First-principles data

According to G0W0 from r²SCAN, tetragonal Li₃Be₂PO₄F₄ (space group I4̄, #82) (start: r²SCAN) has a least direct gap by G0W0 from r2SCAN of 11.18 eV and an excess of the least direct gap over the band gap by G0W0 from r2SCAN of 0.28 eV.
According to G0W0 from r²SCAN, orthorhombic thulium(III) sulfide (Tm₂S₃) (space group Pnma, #62) (remark: 4f levels left out) has a least direct gap by G0W0 from r2SCAN of 1.84 eV and an excess of the least direct gap over the band gap by G0W0 from r2SCAN of 0.00 eV.
At the G0W0 from r²SCAN level, triclinic ReSi₁₈N₃₀H₁₁ (space group P1, #1) shows a least direct gap by G0W0 from r2SCAN of 4.87 eV and an excess of the least direct gap over the band gap by G0W0 from r2SCAN of 0.00 eV.
According to G0W0 from r²SCAN, monoclinic TiAl₆Li₃Cs₅F₃₀ (space group Cm, #8) (start: r²SCAN) has a least direct gap by G0W0 from r2SCAN of 10.04 eV and an excess of the least direct gap over the band gap by G0W0 from r2SCAN of 0.00 eV.